formula & system & theory & remark & log10(R_Ru(0001)/R_ZrO$_2$) for uptake at 150 °C & log10(R_Ru(0001)/R_ZrO$_2$) for uptake at 250 °C \\
\hline
bare Ru(0001) versus hydroxylated monoclinic ZrO2(-111), with 4.5 bridging OH per nm² & initial uptake of bis(ethylcyclopentadienyl)ruthenium after the inhibitor bis(dimethylamino)dimethylsilane (100 Pa; a layer with a one-molecule gap in each cell wherever it stays), precursor at 10 Pa & transition-state theory on r2SCAN+rVV10 (no better than guessing on published processes) & this method missed its lab check on sticking probabilities; first steps on ideal surfaces, not a film's selectivity; this approach missed its lab check on selectivity; uptake on Ru(0001) may be too high; uptake on ZrO2 may be too low & 24.6 & 21.0 \\